We ran HSE06 on substitutional W (WC) in cubic diamond (C) (charge 0, spin 1, about Td symmetry, nucleus: W with 12 C at 1.86 to 2.59 Å, part of the defect and with the most spin) (remark: transition-metal guests' couplings missed their lab check; the orbital term is left out, and may be large; the isotropic part lacks core polarization; in a test radical the isotropic part was over 25% off the all-electron value) and found that its axial ¹⁸³W hyperfine coupling b (A∥ = a + 2b) is 0.00 MHz. We ran r2SCAN on HSE06 geometries on the W–vacancy complex (WHf–VO) in ordered Hf₀.₅Zr₀.₅O₂ (Pc, No. 7) (polar orthorhombic phase, Hf and Zr in alternate (001) planes, charge +3, spin 1/2, on the O site with 2 Hf and 2 Zr at a mean 2.19 Å, about C1 symmetry, nucleus: W with 6 O at 1.81 to 2.13 Å, part of the defect and with the most spin) (remark: transition-metal guests' couplings missed their lab check; the orbital term is left out, and may be large; the isotropic part lacks core polarization; in a test radical the isotropic part was over 25% off the all-electron value) and found that its axial ¹⁸³W hyperfine coupling b (A∥ = a + 2b) is -30.1 MHz.